ordered Hf0.5Zr0.5O2 in P2_1, N substituting for O, ordered alloy structure, 2a position with a local environment of 2 Zr, 1 Hf and 1 O, site–neighbour distances averaging 2.21 Å by DD-RSH-CAM => r_min(N–Zr), charge state q = -1 1.99 Å, N displacement from the ideal lattice site, charge state -1 0.03 Å
ZrO2 in Pca21, interstitial N by DFT (r2SCAN) => r_min(N–Zr), charge state q = -3 2.07 Å